compound & space group & case & theory & remark & result \\
\hline
Ge & - & Sn$_{\mathrm{Ge}}$–N$_{\mathrm{Ge}}$, net spin 0 μB at charge +1 and 1 μB at charge 0 & DD-r²SCAN & depends on the cell's size & configuration-coordinate difference ΔQ between the q = +1 and q = 0 equilibrium geometries 0.90 amu^½ Å; peak atomic displacement for the +1/0 charge-state pair 0.02 angstrom \\
transition state of the gas-phase ligand exchange Ti(N(CH3)2)3Cp + Zn(C2H5)2 → Ti(N(CH3)2)2(C2H5)Cp + Zn(N(CH3)2)(C2H5) & - & singlet path & ωB97X-D3(BJ) & - & bond-breaking Ti···N distance 3.29 angstrom; Mayer bond index of the breaking Ti···N bond 0.08; bond-breaking Zn···C distance 2.63 angstrom; Mayer bond index of the breaking Zn···C bond 0.10; length of the developing titanium–carbon bond 2.22 angstrom; Mayer bond order (MBO) of the Ti–C bond being formed 0.91 \\
MgO & Fm-3m & interstitial O, charge +1, C2h symmetry, local vibrational mode: the only one, mainly a stretch of O-O & r2SCAN & its lab check passed, but had no case like this & harmonic frequency 1106 cm^-1; harmonic LVM frequency with the defect's ¹⁶O replaced by ¹⁸O 1076 cm^-1; harmonic vibrational frequency with one ¹⁶O atom 1.36 Å from the defect's O replaced by ¹⁸O 1076 cm^-1 \\
stibnite Sb$_2$S$_3$ & - & Te$_{\mathrm{S}}$ center, on the 4c site with 3 Sb neighbours at a mean 2.63 Å & r²SCAN+rVV10 with HSE06 band edges & - & 0–0 transition energy for hole capture starting from charge state +1 0.96 eV \\
reaction intermediate of MoOCl$_3$ + Al(C$_2$H$_5$)$_3$ → MoO(C$_2$H$_5$)Cl$_2$ + Al(C$_2$H$_5$)$_2$Cl (ligand exchange, gas phase) & - & doublet, with both the old and the new bonds, off the path & r²SCAN-D4//ωB97X-D3(BJ) & not checked against measurements & enthalpy relative to the separated reactants at 298 K -107.0 kJ mol⁻¹ \\
α-Al$_2$O$_3$ (0001) (hydroxylated, bridging OH: 15.3 nm⁻²) & - & W atom (in Cl4W; bonded to 4 Cl, and to O of the surface) of the adsorbed product of the step O-H* + WCl5 → O-WCl4* + HCl, coverage 0.73 per nm² & r²SCAN on r²SCAN+rVV10 geometries & the product may have lower forms; less sure, as electrons probably drifted into a level that the hole pulls down & final-state partial charge on W from Bader analysis, including the charge of the core hole 2.11 e; W local spin moment in the core-ionized state 0.76 μ_B; core-hole-induced increase in the adsorbate's Bader electron count (overestimates CT) 0.42 \\
Ni$_3$Al & Pm$\bar{3}$m, #221 & P bound to the Al vacancy, P next to 12 Ni & RPBE on rescaled r²SCAN geometries & not checked against measurements; run without spin, though r2SCAN would give the crystal moments & binding energy E$_b$ between the vacancy and the P interstitial (zero-point vibrations omitted, positive if binding is favourable) 3.15 eV; zero-point-corrected vacancy binding energy E$_{bind}$ of interstitial P (ZPE from r2SCAN, positive when binding is favorable) 3.21 eV \\
wurtzite AlN & P63mc & Hf on Al's site next to interstitial H, charge +1, spin 1/2, about Cs symmetry, nucleus: Al with 4 N at 1.88 to 1.90 Å, 4.06 Å from the atom with the most spin & HSE06 & this charge is never the stable one & aluminum-27 nuclear quadrupole coupling eQV_zz/h 3.23 MHz; asymmetry parameter η 0.04; net unpaired spin inside the atomic Voronoi polyhedron 0.009 electrons; PAW-sphere s spin population of the atom 0.002 electrons; p contribution to the site's PAW-sphere spin magnetisation 0.005 electrons; integrated d spin density inside the atomic PAW sphere 0.002 electrons \\
reaction Ti(N(CH3)2)2Cl2* → Ti(N(CH3)2)Cl2* + N(CH3)2* on Al-terminated γ-TiAl(110) precovered with 17.5 Al per nm² & - & 1.37 nm² cell & rev-vdW-DF2 & - & Ti-N bond length in the transition state (breaking bond) 3.11 angstrom; imaginary frequency of the transition state (magnitude, rigid slab) 144 cm^-1; Bader charge on the adsorbate in the transition state (net) -1.55 e; ZPE correction to E$_a$,fwd -0.05 eV \\
Q³ α-cristobalite SiO$_2$(101) surface (4.9 SiOH nm⁻²) & - & band of the bend of OH bonded to La (one mode per cell) at the reacting site before the step La-O-H* + HfCl4 → La-O-HfCl3* + HCl (earlier: LaCp3 binds at O-H and loses Cp as CpH, then H2O replaces the grafted group's Cp with OH, releasing CpH (twice)), 1.6 nm² cell & rev-vdW-DF2 & not checked against measurements; other bonds also changed, which the equation doesn't show; less sure, as it couples to atoms that were held & I$_{IR}$ per cell (E ⊥ surface) 0.0 km/mol \\
amorphous GaZnO_x (Ga/Zn = 1/2) & - & Ga atom (bonded to 4 O; to 5 O without the defect; 2.51 Å from the defect) at an O vacancy (charge +2; the missing O was bonded to 2 Ga and 2 Zn; nearest metals Zn at 2.1 Å, Ga at 2.5 Å, Ga at 2.6 Å, Ga at 2.6 Å and Zn at 2.7 Å) & r2SCAN & not checked against measurements; a learned potential made the glass; without the cell's charged background, about 0.2 eV higher per unit of positive charge; with the core hole its sign may differ & initial-state Ga 1s core-level binding energy shift relative to the Ga average in the defect-free film -0.19 eV; change in the atom's initial-state Ga 1s binding energy on introducing the defect -0.34 eV \\
reaction Ir(MeCp)(cod)* → Ir(cyclo[C(CH2)CHCHCHCH])(cod)* + H* on Ir(211) precovered with 1.1 (MeCp) per nm² & - & 1.82 nm² cell, cod: 1,5-cyclooctadiene & optB88-vdW//rev-vdW-DF2 & the same calculation in rev-vdW-DF2 missed its lab check on clean surfaces' barriers; an adsorbate's ring lies on the surface, and has nearly left its metal & transition-state energy relative to the adsorbed reactant 0.57 eV \\
hydroxylated hexagonal La$_2$O$_3$(0001) (10.0 OH/nm²) & - & Cl atom (in AlCl; bonded to Al) of the adsorbed product of the step O-H* + O-AlMeCl* → (O)2AlCl* + CH4 (earlier: AlMe2Cl monomer binds at O-H and loses Me as CH4), coverage 0.83 per nm² & r²SCAN ΔSCF on r²SCAN+rVV10 geometries & not checked against measurements; one of several forms of this termination; the surface is metastable, as it has a lower form; the product may have lower forms & initial-state part of the Cl 2p3/2 shift (relative to Cl bonded to Al in gaseous AlMe2Cl) -1.87 eV \\
Ga vacancy near the interface of an Al$_2$O$_3$ layer on a GaN(0001) substrate & - & 3.4 Å into the GaN from interface 1, the Ga face, (0001), of GaN against Al2O3 & TASK & one site in one model; a metastable level in HSE06; the defect moves or rebonds away from this site; includes a wider rearrangement of the stack; the same calculation in HSE06 missed its lab check & defect transition level (+2/+1) above E$_V$ of GaN 2.51 eV; defect transition level (+1/0) above E$_V$ of GaN 0.49 eV \\
BN & F-43m & C on N's site, net spin 0 μB at charge +1 and 1 μB at charge 0 & HSE06 & from an extrapolated curve; such barriers missed their lab check, and real ones can be far lower & classical h⁺ capture barrier (CCD curve crossing, q$_{initial}$ = 0) 0.06 eV; Marcus barrier height for hole trapping at the defect with charge 0 0.08 eV \\
Rh(cyclo[CCHCHCHCH]) adsorbed on Al/Rh-terminated RhAl(110) precovered with 2.0 Al(CH3) per nm² & - & 1.01 nm² cell & RPBE//rev-vdW-DF2 & the same calculation in rev-vdW-DF2 missed its lab check on clean surfaces; an adsorbed state may be short-lived & ΔE$_f$ (vs. Rh(s), CH$_4$(g), H$_2$(g)) 6.60 eV; shift in adsorption energy vs. the clean surface (positive if weaker) -0.90 eV \\
Pd on one Si site 4.5 Å below the Si-terminated hexagonal MoSi$_2$(10$\bar{1}$1) surface & - & - & rev-vdW-DF2 & - & Δz of Pd from the topmost clean-surface atoms (positive outward) -4.53 angstrom; off-centre displacement of the palladium atom 0.03 angstrom; distance between Pd and the closest Si atom 2.49 angstrom; distance between Pd and the closest Mo atom 2.68 angstrom; Bader charge of the palladium atom -0.75 e; largest atomic displacement in the host lattice 0.17 angstrom \\
beta-Si$_3$N$_4$ & P6$_3$/m, #176 & P$_{\mathrm{Si}}$–Hf$_{\mathrm{Si}}$, charge 0, spin 1/2, about C1 symmetry, nucleus: P with 4 N at 1.57 to 1.67 Å, part of the defect, 3.07 Å from the atom with the most spin & HSE06 & this charge is never the stable one; the isotropic part lacks core polarization & ³¹P A-tensor principal component of least magnitude 268 MHz; middle principal phosphorus-31 HFC value by magnitude 269 MHz; largest-magnitude principal value of the ³¹P hyperfine tensor 304 MHz \\
NH$_2$OH + GeH$_2$(SiH$_3$)$_2$ → GeH(ONH$_2$)(SiH$_3$)$_2$ + H$_2$ (in water) & - & undissociated molecules at 1 mol/L in pure water, no explicit solvent & PBE0-D3(BJ)/SMD//B3LYP-D4 & checked against only a few measurements & change in Gibbs energy on reaction at 25 °C 22.5 kJ mol⁻¹ \\
Ge vacancy near the SiO$_2$/Si$_{0.5}$Ge$_{0.5}$(001) interface (Si$_{0.5}$Ge$_{0.5}$ strained to Si) & - & 4.9 Å into the Si0.5Ge0.5 from interface 1, at a site bonded to 2 Ge + 2 Si & HSE06 & one site in one model; the defect moves or rebonds away from this site; its rebonding leaves an atom further out short of a bond; not converged with the cell's size; this method missed its lab check; includes rebonding & vertical trap level above E$_V$ of Si$_{0.5}$Ge$_{0.5}$, charge state -1 → -2 0.74 eV; configuration-coordinate difference ΔQ between the -1 and -2 charge states 15.1 amu^½ Å \\
orthorhombic Hf0.5Zr0.5O2 between W(001) electrodes & - & W atom (bonded to 1 H at 1.85 Å and 10 W at 2.74 to 3.23 Å; bonded to the added H; 3.1 Å into the electrode from the electrode's outer plane that the polarization points away from) at interstitial H (3.0 Å into the electrode from the electrode's outer plane that the polarization points towards) in a stack & LAK ΔSCF on r²SCAN geometries & atoms' shifts narrowly missed their lab check; one small model of the interface & W 4f7/2 core-electron binding energy (CEBE) from the Fermi level, with one-line calibration to experiment 31.19 eV; W 4f CLS vs. the average BE in the defect-free electrode interior 0.18 eV \\
amorphous In2O3 & - & O atom (bonded to 4 In at 2.19 to 2.27 Å), defect-free, quenched sample 5 & LAK on r²SCAN geometries & such values missed their lab check; a learned potential made the glass & C_Q(¹⁷O) 0.76 MHz \\
GaN(10$\bar{1}$0):OH,H (one OH per top Ga, one H per top N) + 8.1 HCl nm⁻² & - & reaction HCl(g) → HCl(surface, split or whole), 0.99 nm² cell & RPBE//r²SCAN+rVV10 & not checked against measurements; a rebuilt layer, which a real surface needn't reach & integral reaction energy at this coverage, averaged from zero coverage -0.63 eV; average ΔE of reaction over the coverage range from 6.1 per nm² to the present coverage -0.66 eV \\
GaSb & F$\bar{4}$3m, #216 & recoil event initiated on the antimony sublattice, bonded to 4 Ga, 144-atom cell at 0 K, kicked about 3° off [111], 68° from pointing at a bonded neighbour, on a line that passes 2.3 Å from the Ga atom 4.5 Å ahead & r²SCAN molecular dynamics & not checked against measurements & E$_{stored}$ (relaxed defects, E$_{PKA}$ = 11.9 eV) 3.03 eV; E$_{stored}$ (relaxed defects, E$_{PKA}$ = 13.1 eV) 1.40 eV; E$_{stored}$ (relaxed defects, E$_{PKA}$ = 14.3 eV) 5.34 eV \\